First-principles data

Q: What does r2SCAN on HSE06 geometries give for the point defect V_Zn in OZn (charge +1, spin 3/2, about C3v symmetry, nucleus: Zn with 4 O at 1.94 to 2.01 Å, 2.01 Å from the atom with the most spin, mean of 3 alike)?
A: The quadrupole coupling eQVzz/h of ⁶⁷Zn is 12.4 MHz and the net spin on the atom (in its Voronoi cell) is 0.018 electrons.

Q: What does DD-PBE0 on HSE06 geometries give for F_i–F_i in GaInO4Zn (P2/m, no. 10) (Ga and Zn ordered in rows, charge -1, spin 1/2, about Cs symmetry, nucleus: Zn with 6 O at 2.00 to 2.29 Å, 2.24 Å from the atom with the most spin) (remark: this charge is never the stable one; the sign means little, as η is near 1)?
A: The quadrupole coupling eQVzz/h of ⁶⁷Zn is -7.58 MHz.